Simulation summary

According to LAK ΔSCF on r2SCAN geometries, a Ga atom (neighbours O at 1.83, 1.93, 1.95 and 2.01 Å; H at 1.81 Å; nearest metal Zn at 2.89 Å; 1.81 Å from the defect) at an O vacancy holding two H (charge +2; as one H on metal and a hydroxyl; the missing O was bonded to 2 In and 1 Ga; nearest metals Ga at 1.9 Å, In at 2.1 Å, In at 2.2 Å, Ga at 3.2 Å and Ga at 3.2 Å) in amorphous In-Ga-Zn oxide (In:Ga:Zn = 1:3:2) (remark: not checked against measurements; a learned potential made the glass; without the cell's charged background, about 0.2 eV higher per unit of positive charge) has a core-level Ga 2p binding-energy shift (relative to its element's mean in the defect-free film) of 0.89 eV.